Calculations on TaZnTl2 [P4/mmm] with r2SCAN yield a mean density of states in a window of roughly ±0.2 eV centred on EF of 0.601 states/eV per atom and an average vF of 5.290 10⁵ m/s.
With rMS-RPBEl, we obtain for MnNi6Ga [P4/mmm] (-0.8% uniaxial strain along [001]) a mean density of states in a window of roughly ±0.2 eV centred on EF of 0.588 states/eV per atom, a spin polarisation near the Fermi level of -20.73 % and a maximum site-projected spin moment of 3.406 μB.
Calculations on tetragonal Co4AgRu5 [P4/mmm, tetragonal] (cell parameters taken from Co4AgAl5) with HSE03 yield a mean density of states in a window of roughly ±0.2 eV centred on EF of 0.488 states/eV per atom, a spin polarisation near the Fermi level of -50.63 % and a maximum site-projected spin moment of 2.367 μB.
Calculations on rhombohedral CaRhCl6 [R-3, rhombohedral] (shear strain of +3.38% between the [0001] and [11-20] directions) with OFR2 yield a mean density of states in a window of roughly ±0.2 eV centred on EF of 0.827 states/eV per atom.
Calculations on LaCoSi2 [Cmcm] with vdW-DF2 yield a mean density of states in a window of roughly ±0.2 eV centred on EF of 0.607 states/eV per atom.
Calculations on trigonal Pb2H3Br [P-3m1, trigonal] with WC yield a mean density of states in a window of roughly ±0.2 eV centred on EF of 0.054 states/eV per atom.
Calculations on Sr2Fe2BiSbN [Cm] (on the lattice of Sr2Fe2BiAsN) with PBEsol yield a mean density of states in a window of roughly ±0.2 eV centred on EF of 0.613 states/eV per atom and a maximum site-projected spin moment of 1.322 μB.
With PBEsol, we obtain for orthorhombic CoPd [Pmma, orthorhombic] (ε_biax = -1.5% in the (001) plane) a mean density of states in a window of roughly ±0.2 eV centred on EF of 1.044 states/eV per atom, an average vF of 2.815 10⁵ m/s, a spin polarisation near the Fermi level of -74.90 %, a maximum site-projected spin moment of 1.883 μB, a M_orb for the most magnetic atomic species of 0.085 μB and a strain energy of 6.615 meV atom⁻¹. As measured, unstrained CoPd (phase not stated) has an ordered moment of 1.97 μB (for Co, neutron diffraction).
With PBEsol, we obtain for trigonal PbGe3 [P3m1, trigonal] a mean density of states in a window of roughly ±0.2 eV centred on EF of 0.428 states/eV per atom.
With r2SCAN, we obtain for orthorhombic Ca2SrCuO4 [Cmmm, orthorhombic] a mean density of states in a window of roughly ±0.2 eV centred on EF of 0.089 states/eV per atom.
Calculations on tetragonal CrRh4CuAl2 [P4/mmm, tetragonal] with LDA yield a mean density of states in a window of roughly ±0.2 eV centred on EF of 0.645 states/eV per atom, a spin polarisation near the Fermi level of 62.14 % and a maximum site-projected spin moment of 2.019 μB.
With optB86b-vdW, we obtain for hexagonal RhCo6Pd [P-6m2, hexagonal] a mean density of states in a window of roughly ±0.2 eV centred on EF of 0.724 states/eV per atom, a spin polarisation near the Fermi level of -51.37 % and a maximum site-projected spin moment of 1.736 μB.